- PdAl [P213], (001) surface, 7.4 Å film: MEAM (force field) surface energy 1.29 J m-2
- millerite (NiS) [R3m], (11-20) surface, 14.1 Å film: DFT-r2SCAN (remark: doubtful: it includes the strain energy of another functional's geometry) surface energy 0.66 J m-2
- RhLi₄H₄(0 0 1) [No. 87], 8.1-Å-thick slab: SevenNet-0 (machine-learned potential) surface energy 0.45 J m-2
- Ga₂In₂PAs₃(0 1 0) [No. 8], 8.2-Å-thick slab: DFT-PBEsol surface energy 0.55 J m-2
- TiSiO4 [Cmmm], (010) surface, 6.3 Å film: vdW-DF-cx surface energy 1.18 J m-2
- BiGd₂O₂(1 0 1) [No. 139], 7.4-Å-thick slab: DFT-PBEsol surface energy 0.95 J m-2
- NaLaO2 [R-3m], (11-20) surface, 7.2 Å film: DFT-r2SCAN surface energy 1.07 J m-2
- chalcopyrite copper gallium sulfide(1 1 0), 7.5-Å-thick slab: WC (remark: doubtful: it includes the strain energy of another functional's geometry) surface energy 0.54 J m-2